{"formula": "cubic Rb2NpCl6", "sg": "No. 225", "xc": "r²SCAN+U", "sizes of spin moments (with spin-orbit coupling, Np) [μB]": 2.72, "net spin moment (with spin-orbit coupling) [μB per formula unit]": 2.88}
{"formula": "cubic SrAg3Pd4O12", "sg": "No. 204", "xc": "r2SCAN", "net moment [μB/atom]": 0.03}
{"formula": "cubic LaCr3Ti4O12", "sg": "No. 204", "xc": "HSE06", "calculated band gap [eV]": 0.00}
{"formula": "Y3Ga12Al", "sg": "P4/mmm", "xc": "r2SCAN", "nearest neighbours (Ga–Al) [Å]": 2.79, "nearest neighbours (Ga–Ga) [Å]": 2.79, "nearest neighbours (Y–Ga) [Å]": 3.00}
{"formula": "CrP4O11", "sg": "P21/c", "xc": "r²SCAN+U", "density [g/cm³]": 2.77}
{"formula": "cubic Y4RhAl", "sg": "No. 216", "xc": "r2SCAN", "electrons outside the atoms per formula unit": 0.21}
{"formula": "Ba2CuZn4Ga3", "sg": "P-4m2", "xc": "r2SCAN", "mean Bader charge (Ba) [e]": 1.22, "mean Bader charge (Cu) [e]": -0.30, "mean Bader charge (Zn) [e]": -0.21, "mean Bader charge (Ga) [e]": -0.43}
{"formula": "rhombohedral CaPd(CO3)2", "sg": "No. 148", "xc": "r2SCAN", "mean electron mass [m_e]": 18.00}